{"formula": "Mn2FeInN", "sg": "P4/mmm", "case": "neutral In vacancy, 30-atom cell", "xc": "r²SCAN", "average DOS within approximately ±0.4 eV of the Fermi level [states/eV per atom]": 0.468, "spin polarization near the Fermi level [%]": -39.57, "total spin magnetic moment of the cell [μB]": 54.96, "maximum local spin moment [μB]": 3.413}
{"formula": "Zr2N", "sg": "P-3m1", "case": "neutral Zr vacancy (V_Zr), 27-atom cell", "xc": "GGA-PBEsol", "average DOS within approximately ±0.4 eV of the Fermi level [states/eV per atom]": 0.801}
{"formula": "PtSeTe", "sg": "P-3m1", "case": "neutral Se-on-Pt antisite defect (Se_Pt) (next to 3 Se and 3 Te), 36-atom cell", "xc": "r²SCAN+D3(BJ)", "average DOS within approximately ±0.4 eV of the Fermi level [states/eV per atom]": 0.324}
{"formula": "Ti2In5", "sg": "P4/mbm", "case": "Zr substituting for Ti, 12.5% Zr", "xc": "HSE", "average DOS within approximately ±0.4 eV of the Fermi level [states/eV per atom]": 0.490}
{"formula": "TaRhCu2", "sg": "I-4m2", "case": "neutral Cu vacancy (V_Cu) (site 2 of 2), 36-atom cell", "xc": "r²SCAN+SOC", "average DOS within approximately ±0.4 eV of the Fermi level [states/eV per atom]": 0.519}
{"formula": "Sc3In2Te6", "sg": "C2/m", "xc": "GGA-PBEsol", "average DOS within approximately ±0.4 eV of the Fermi level [states/eV per atom]": 0.284}
{"formula": "TiAlN2", "sg": "I-42d", "xc": "r²SCAN", "average DOS within approximately ±0.4 eV of the Fermi level [states/eV per atom]": 0.515}
{"formula": "Nb2WSi3C6", "sg": "P3m1", "case": "neutral Si vacancy (V_Si) (site 1 of 3), 48-atom cell", "xc": "SG4", "average DOS within approximately ±0.4 eV of the Fermi level [states/eV per atom]": 0.318}
{"formula": "YSc7", "sg": "Fm-3m", "xc": "r²SCAN+SOC", "average DOS within approximately ±0.4 eV of the Fermi level [states/eV per atom]": 1.768}
{"formula": "ZrFeNi3Pd", "sg": "R3m", "xc": "GGA-PBEsol", "average DOS within approximately ±0.4 eV of the Fermi level [states/eV per atom]": 1.023, "spin polarization near the Fermi level [%]": -56.18, "maximum local spin moment [μB]": 2.820}
{"formula": "Ag2CuSiS4", "sg": "I-4", "case": "neutral Cu-on-Si antisite defect (Cu_Si), 32-atom cell", "xc": "HISS", "remark": "doubtful: the average over energy may be far from the value at the Fermi level itself, and can even change the other way", "average DOS within approximately ±0.4 eV of the Fermi level [states/eV per atom]": 0.455}
{"formula": "WRh7", "sg": "Fm-3m", "case": "neutral W-on-Rh antisite defect (W_Rh) (next to 12 Rh), 32-atom cell", "xc": "r²SCAN-L", "average DOS within approximately ±0.4 eV of the Fermi level [states/eV per atom]": 1.067}
{"formula": "NiGaF6", "sg": "R-3", "case": "Zn atom occupying a Ga lattice site (Zn_Ga), 1 in 4", "xc": "DFT-LDA", "average DOS within approximately ±0.4 eV of the Fermi level [states/eV per atom]": 0.312, "spin polarization near the Fermi level [%]": 61.14, "total spin magnetic moment of the cell [μB]": 3, "maximum local spin moment [μB]": 0.736}
{"formula": "CoPdNi2", "sg": "I-4m2", "case": "neutral O interstitial, 32-atom cell", "xc": "r²SCAN+rVV10", "average DOS within approximately ±0.4 eV of the Fermi level [states/eV per atom]": 1.015, "spin polarization near the Fermi level [%]": -72.97, "maximum local spin moment [μB]": 2.103}
{"formula": "NbWGeSi3", "sg": "P4mm", "xc": "LAK", "average DOS within approximately ±0.4 eV of the Fermi level [states/eV per atom]": 0.223}
{"formula": "Au7CuIn2Sb2", "sg": "Fmmm", "case": "Zn atom occupying an Au lattice site (Zn_Au) (6-fold site), 1 in 14", "xc": "GGA-PBEsol", "remark": "doubtful", "average DOS within approximately ±0.4 eV of the Fermi level [states/eV per atom]": 0.391}
{"formula": "B2 TiRu", "sg": "Pm-3m", "case": "Si substituting for Ti, 1 in 16", "xc": "BEEF-vdW", "average DOS within approximately ±0.4 eV of the Fermi level [states/eV per atom]": 0.293}
{"formula": "Ti4C2AsSe", "sg": "P-6m2", "xc": "GGA-PBEsol", "average DOS within approximately ±0.4 eV of the Fermi level [states/eV per atom]": 0.466}
{"formula": "ordered TiCl1.5Br1.5", "sg": "P-62m", "xc": "rev-vdW-DF2", "remark": "doubtful: the average over energy may be far from the value at the Fermi level itself, and can even change the other way", "average DOS within approximately ±0.4 eV of the Fermi level [states/eV per atom]": 0.891}
{"formula": "CoAlSi", "sg": "P2_1/m", "case": "neutral Co-on-Si antisite defect (Co_Si), 36-atom cell", "xc": "GGA-PBEsol", "remark": "doubtful: the average over energy may be far from the value at the Fermi level itself, and can even change the other way", "average DOS within approximately ±0.4 eV of the Fermi level [states/eV per atom]": 0.498}
{"formula": "In5AlN4P2", "sg": "P3m1", "case": "Zn substituting for In (site 5 of 5), 5% Zn", "xc": "GAM", "average DOS within approximately ±0.4 eV of the Fermi level [states/eV per atom]": 0.093}
{"formula": "Y3Pt2AgIn3", "sg": "P31m", "case": "neutral In self-interstitial (In_i), 27-atom cell", "xc": "GGA-PBEsol", "average DOS within approximately ±0.4 eV of the Fermi level [states/eV per atom]": 0.423}
{"formula": "L12 Pt3Ag", "case": "Ir atom occupying a Pt lattice site (Ir_Pt), 1 in 24", "xc": "r²SCAN", "average DOS within approximately ±0.4 eV of the Fermi level [states/eV per atom]": 0.801}
{"formula": "ZrNiCuAl", "sg": "P-6m2", "case": "Na atom occupying a Zr lattice site (Na_Zr) (8-fold site), 1 in 8", "xc": "GGA-PBEsol", "average DOS within approximately ±0.4 eV of the Fermi level [states/eV per atom]": 0.570}